First-principles data

When C2H6 on the fully Si–H terminated Si(110) surface (0.80 intact molecules per nm²) is calculated with r²SCAN+rVV10, the net charge of the adsorbed species by Bader partitioning is -0.01 e and the ΔE_vac on adsorption is -0.04 eV.
We ran r²SCAN+rVV10 on an isolated Ru adatom at the A step of stepped Ru(0001), the step having a square microfacet and Mg in every third edge site (remark: this method missed its lab check on barriers; the adatom is metastable, as it's lower once it enters or rearranges the surface; the program warned about an electronic state; the slab's magnetism may be an artefact; the added element's arrangement is assumed) and found that its E_d on the upper terrace (hop mechanism) is 0.669 eV, its Ehrlich–Schwoebel barrier for hopping (step-descent saddle energy minus terrace saddle energy) is 0.472 eV and its step-edge (Ehrlich–Schwoebel) barrier for interlayer exchange, descent saddle minus terrace saddle is 0.063 eV.
We ran rev-vdW-DF2//r²SCAN+rVV10 on the etch step (*O)2Si(OH)2 + HCOOH(g) → (*O)Si(OCHO)(OH)2 + *OH (HCOOH breaking the Si-O back bond; once the site has reacted with 1 H2O) on amorphous SiO2 with a surface OH density of 4.1 nm⁻² (Si center with Si-O distances of 1.61, 1.63, 1.63 and 1.63 Å before reaction, 1.63 Å bond cleaved, 1.45 nm² simulation cell) (remark: r2SCAN+rVV10 missed its lab check on barriers; one patch of a glass that a learned potential made; one site of one small amorphous model; the surface is metastable, as it has a lower form) and found that its barrier height ΔE‡ above the adsorbed pre-reaction complex is 1.35 eV, its transition-state energy relative to the separated reactants is 0.53 eV and its ΔE‡_rev is 0.52 eV.
When the reaction Cl* + SiH2Cl2 → H* + SiHCl3 on Si0.5Ge0.5(100)-(2×1), with one Cl on each dimer atom (1.22 nm² cell, gas at 10 Pa) is calculated with transition-state theory on HSE06-D3(BJ)//r²SCAN+rVV10 (remark: not checked against measurements; one random arrangement of the alloy), the log10 of the first-order rate constant for desorption of the gaseous product in s⁻¹ at 250 °C is 13.0.